Simulation summary

According to a mean-field microkinetic model on optB88-vdW//rev-vdW-DF2 (worse than guessing on published processes), Ru deposition on an Ru(10-15) substrate by thermal ALD with sequential exposures to Ru(2,3-dimethyl-1,3-butadiene)(CO)3 and CH3OH (doses: 10 Pa for 2 s then 100 Pa for 10 s, with 5 s purges, dmbd: 2,3-dimethylbutadiene) (remark: this model missed its lab check; every site acts as a step edge in the model; the model has no sink for the precursor's carbon, so any that stays limits growth; no growth of Ru, with solid C favoured; that may be false, as this functional puts deposition too far uphill) has a net Ru growth per cycle (100 °C) of 0.00 atoms/nm², a net Ru growth per cycle (200 °C) of 0.00 atoms/nm², a net Ru growth per cycle (300 °C) of 0.00 atoms/nm² and a net Ru growth per cycle (400 °C) of 0.00 atoms/nm².